optB86b-vdW on r2SCAN geometries run on cubic Rh (space group #225), vacancy-assisted scandium migration, Rh-site substitutional–vacancy pair, vacancy also on the Rh site (remark: the same calculation in r2SCAN missed its lab check on differences between solutes) finished: E_a for diffusion, equilibrium c_v = 3.71 eV, Q at fixed vacancy concentration = 1.67 eV
ωB97M-V//ωB97X-D3(BJ) run on the gas-phase dissociative electron attachment e⁻ + Nb(CF3)Cl4 → Nb(CF3)Cl3⁻ + Cl (remark: not checked against measurements) finished: reaction threshold energy from thermochemistry at 0 K = -0.05 eV
r2SCAN+rVV10 run on LaCl3(10-10) slab, top La atom (originally bonded to 8 Cl) carrying 3 CF3COO (the surface has 3 Cl fewer), 1.96 nm² surface cell finished: Bader net atomic charge (NAC) of La = 2.24 e, total ligand charge from Bader analysis = -2.35 e, outward displacement of the La atom = -0.02 Å, shortest La-surface bond distance, d_min = 2.90 Å, remaining surface coordination of the La atom, ligands excluded = 5
HSE06 on r2SCAN geometries run on amorphous In-Zn oxide (In:Zn = 1:3), In atom (with a share of the trapped electrons; neighbours O at 2.12, 2.17, 2.27 and 2.31 Å; nearest metal Zn at 2.85 Å; 1.68 Å from the defect) at an O vacancy (charge 0; the missing O was bonded to 1 In and 3 Zn; nearest metals In at 1.7 Å, Zn at 1.8 Å, Zn at 2.1 Å, Zn at 2.5 Å and In at 3.3 Å) (remark: such values missed their lab check, which had only other elements; a learned potential made the glass; it may ionize in a larger cell; the sign means little, as η is near 1) finished: ¹¹⁵In quadrupole coupling C_Q (eQV_zz/h) = -247 MHz, η (EFG) = 0.90
r2SCAN run on alpha-Al2O3 (space group R-3c), Hf on Al's site next to interstitial O, charge -1 finished: mean Bader charge on the 3 O atoms in the lower-valued of 2 groups at 2.8 Å from the defect centre = -1.66 e, q_Bader(O) for one atom 2.8 Å from the defect center (higher of 2 distinct values at this distance) = -1.59 e, net Bader charge of one oxygen atom located 2.9 Å from the center of the defect, for the lower-valued of 2 kinds of site there = -1.68 e, q_Bader(O) for one atom 2.9 Å from the defect center (higher of 2 distinct values at this distance) = -1.60 e, net Bader charge of one oxygen atom located 3.2 Å from the center of the defect, for the lower-valued of 2 kinds of site there = -1.67 e, q_Bader(O) for one atom 3.2 Å from the defect center (higher of 2 distinct values at this distance) = -1.61 e
RPBE on r2SCAN geometries run on initially bare Cu(111), after adding 9.1 Cl per nm², one impact of a neutral 15 eV Ar atom, incident along the normal, aimed at a point 0.1 Å from the highest Cu atom, on a line that passes 1.83 Å from Cl 1.6 Å above the top and 1.97 Å from Cl 1.6 Å above the top, slab at 0 K, at the moment of the greatest force on the projectile (remark: not checked against measurements; one trajectory, not a mean) finished: potential energy V (zero for the slab at rest with the projectile far away) = 7.69 eV
LAK on r2SCAN geometries run on amorphous In-Ga-Zn oxide (In:Ga:Zn = 1:4:1), O atom (bonded to 1 In and 2 Ga; 3.99 Å from the defect) at an O vacancy holding two H (charge +2; as one H on metal and a hydroxyl; the missing O was bonded to 3 Ga; nearest metals Ga at 1.5 Å, Zn at 2.9 Å, Ga at 3.0 Å, Ga at 3.0 Å and Ga at 3.0 Å) (remark: such values missed their lab check; a learned potential made the glass; includes a lasting rearrangement of the glass; the sign means little, as η is near 1) finished: nuclear quadrupole coupling constant C_Q of ¹⁷O = 5.15 MHz
PBEsol ΔSCF on HSE06 geometries run on HfO2/nitrided SiO2 on Si(001), Hf atom (bonded to 6 O at 1.93 to 2.32 Å; 5.0 Å into the amorphous HfO2 from the SiO2/HfO2 interface nearest the channel's upper face) in a stack (remark: atoms' shifts narrowly missed their lab check; one small model of the interface; a final state kept from drawing electrons into an empty level; the frozen core made Hf's shifts 21% too large in test molecules) finished: ΔE_B(Hf 4f) referenced to the average line position inside the a-HfO2 layer = -0.18 eV, initial-state (IS) term of the Hf 4f core-level shift (CLS) with the mean line inside the amorphous HfO2 taken as zero = -0.25 eV, Hf 4f final-state shift vs. the mean BE inside the a-HfO2 layer = 0.07 eV
RPBE//r2SCAN+rVV10 run on GaN(10-10), bare before modification, with each of 1.0 N per nm² replaced by 3 Br, 0.99 nm² surface cell finished: vacuum potential energy step change from the unmodified surface, relative to the deep-slab potential = 1.08 eV
HISS run on near-interfacial N_i defect in a SiO2/Si3N4 stack, 1.2 Å from interface 1 in a-SiO2, bonded to 1 N for q = +3 and to 3 Si for q = -3, E_F at the VBM of a-Si3N4, relative to N2 molecules (remark: one site in one model; includes a wider rearrangement of the stack; the defect moves or rebonds away from this site; not converged with the cell's size; not checked against measurements) finished: formation energy of the defect with charge q = -3 = 11.47 eV
r2SCAN-D4/SMD//B3LYP-D4 run on Si–O bond cleavage at SiF2-O in the SiF2O(SiH2O) ring (a cluster model of strained SiO2) by H3PO4 in aqueous solution, plus 3 explicit H2O, etchant conc. 1 M, proceeding associatively (remark: this method missed its lab check; the change with temperature is unreliable) finished: log₁₀(k_TST/s⁻¹) per bond (80 °C, [etchant] = 1 M) = 5.8, log₁₀(k_TST/s⁻¹) per bond (160 °C, [etchant] = 1 M) = 6.2
r2SCAN run on Ga-Zn-O in the amorphous phase (Ga:Zn at. ratio 1:5), O atom (bonded to 3 Zn; 3.16 Å from the defect) at interstitial H (charge -1; as a hydroxyl; nearest metals Ga at 2.4 Å, Zn at 2.6 Å, Zn at 2.7 Å, Zn at 2.8 Å and Zn at 2.8 Å) (remark: not checked against measurements; a learned potential made the glass; metals trap two of the electrons, and in HSE06 such forms are almost never as stable as charge +1; includes a lasting rearrangement of the glass; without the cell's charged background, about 0.2 eV higher per unit of positive charge; with the core hole its sign may differ) finished: initial-state O 1s core-level shift (CLS) from the mean O binding energy in the defect-free film = -0.26 eV, initial-state ΔBE(O 1s) vs. the same atom without the defect = 0.28 eV
HISS + one-dimensional multiphonon theory with HSE06 coupling run on β-Ga2O3 (space group C2/m), N on O's site next to a vacancy of O, on the O site with 3 Ga neighbours at a mean 1.91 Å and the O site with 4 Ga neighbours at a mean 2.01 Å, net spin 0 μB at charge +1 and 1 μB at charge 0, in a metastable form at charge +1 (remark: one charge is never the lowest (negative U); one vibration describes it poorly; from an extrapolated curve; other routes probably dominate; such values missed their lab check badly, and real capture can be far faster) finished: direct multiphonon-emission cross section for conduction-band electron capture at 300 K, q = +1 = 1.6e-15 cm²
DD-r2SCAN + one-dimensional multiphonon theory with HSE06 coupling run on β-Si3N4 (space group #176), complex formed by aluminum at the silicon position and carbon at the silicon position, total magnetic moment 0 μB for q = -1 and 1 μB for q = -2 (remark: the pair isn't bound at some charges; from an extrapolated curve; such values missed their lab check badly, and real capture can be far faster) finished: direct multiphonon-emission cross section for conduction-band electron capture at 300 K, q = -1 = 5.8e-18 cm²
rev-vdW-DF2 run on bilayer of α-In2Se3-type In2S3 (fourfold side up) on α-In2Se3-type In2S3 (fourfold side down) in AbBcA AcBbA stacking, 2 GPa pressure applied perpendicular to the layers, first letter is the lowest site, anion sites in capitals (remark: not checked against measurements; a layer's own planes slip at some shifts, so it may keep its form only by symmetry) finished: energy (enthalpy) relative to AbBcA BaCcB stacking = 225.29 meV per unit cell, van der Waals gap (distance between facing atomic planes) = 3.377 Å
r2SCAN run on cubic CoSi (space group #198), free-standing (111) nanofilm (thickness 1.77 nm), thickness: 28 atomic layers, surfaces: nonequivalent, top termination: Co, cut 0.71 Å above the next Si layer (remark: magnetic here, unlike the bulk, perhaps spuriously) finished: optimized spacing between layers 1 and 2, counted from the top surface = 0.479 Å, optimized spacing between layers 2 and 3, counted from the top surface = 0.732 Å, optimized spacing between layers 3 and 4, counted from the top surface = 0.937 Å
HSE06 run on Ge-I, complex formed by a substitutional nitrogen impurity and the vacancy, at the measured lattice, charge 0, spin 1/2, about Cs symmetry, nucleus: Ge with 4 Ge at 2.45 to 2.46 Å, 4.13 Å from the atom with the most spin (remark: probably depends on the cell's size; sensitive to the k-mesh; rough, as it's sensitive to the k-mesh; the isotropic part lacks core polarization) finished: smallest-magnitude principal value of the ⁷³Ge hyperfine tensor = -4.39 MHz, ⁷³Ge hyperfine principal value A_2 (ordered by magnitude) = -4.54 MHz, ⁷³Ge A-tensor eigenvalue of largest magnitude = -11.2 MHz
r2SCAN run on hexagonal TaN (space group #189), rhodium at the tantalum position, energetically preferred site among the inequivalent ones (remark: not checked against measurements; may not be converged with the cell's size) finished: defect formation energy of dissolved Rh, chemical potentials fixed by bulk Rh and bulk Ta = 3.38 eV
HSE06 at r2SCAN's lattice run on w-AlN, complex formed by boron at the aluminum position and an aluminum monovacancy, charge -2, C1 symmetry, atom: the defect's B, with 4 N as neighbours finished: highest single-atom vibrational wavenumber with all other atoms frozen = 742 cm-1
PBEsol ΔSCF on r2SCAN+rVV10 geometries run on bare (010) surface of NiSi (space group Pnma, b < a and b < c), surface Ni atom (bonded to 5 Si, and to Zn of the adsorbate; 0.1 Å below the adsorbate-free surface's top heavy atom) beside intact adsorbed ZnEt2, adsorbed at an areal density of 0.44/nm² (remark: its lab check passed, but had no case like this; the thin slab distorts; the surface is metastable, as it has a lower form; its calibration, in a metal, may not carry over; at best metastable, as a reacted form is lower) finished: Ni 2p3/2 binding energy (referenced to the Fermi level, calibrated to one measured line) = 852.96 eV
PBEsol on HSE06 geometries run on 3C-SiC (space group F-43m), interstitial Si, 3C polytype, charge +2, spin 1, about C3v symmetry, nucleus: C with 5 Si at 1.83 to 2.01 Å, 1.83 Å from the atom with the most spin, mean of 3 alike (remark: the ground state is unsure; the cell is far too small for this state) finished: isotropic ¹³C hyperfine coupling constant = 23.9 MHz, dipolar part of the ¹³C hyperfine interaction, (A∥ − A_iso)/2 = 0.04 MHz, ∫(ρ↑ − ρ↓) dV over the atom's Voronoi cell = 0.017 electrons
LAK ΔSCF on r2SCAN geometries run on amorphous phase of In-Ga-Zn-O with 1:2:1 cation stoichiometry, Ga atom (with a share of the trapped electrons; neighbours O at 1.88, 1.97 and 2.03 Å; nearest metal Zn at 2.71 Å; 1.57 Å from the defect) at an O vacancy (charge 0; the missing O was bonded to 1 In, 1 Ga and 1 Zn; nearest metals Ga at 1.6 Å, Zn at 1.8 Å, In at 2.5 Å, Zn at 3.2 Å and Ga at 3.3 Å) (remark: not checked against measurements; a learned potential made the glass) finished: ΔBE(Ga 2p) relative to the Ga mean in the defect-free film = -0.39 eV
HSE06 run on monoclinic HfO2, complex formed by indium at the hafnium position and magnesium at the hafnium position, minimum-energy configuration at every charge state (remark: not checked against measurements) finished: P_min (q = -1, E_F at VBM), lowest principal value of the elastic dipole tensor P_ij (P > 0 for expansion) = -4.0 eV, P_2 (principal elastic dipole components ordered P_1 ≤ P_2 ≤ P_3, positive = expansive), q = -1, E_F = E_VBM = 1.4 eV, maximum principal elastic dipole, charge -1, E_F − E_VBM = 0 (positive for expansion) = 10.2 eV
binary-encounter-Bethe (BEB) theory on G0W0 levels//ωB97X-D3(BJ) run on gaseous ICl2, name: iodine dichloride (remark: not checked against measurements) finished: electron-impact total ionization cross section (TICS) at 12 eV = 0.426 Å², electron-impact total ionization cross section (TICS) at 15 eV = 2.32 Å², electron-impact total ionization cross section (TICS) at 20 eV = 5.51 Å², electron-impact total ionization cross section (TICS) at 30 eV = 9.40 Å², electron-impact total ionization cross section (TICS) at 50 eV = 12.1 Å², electron-impact total ionization cross section (TICS) at 70 eV = 12.3 Å²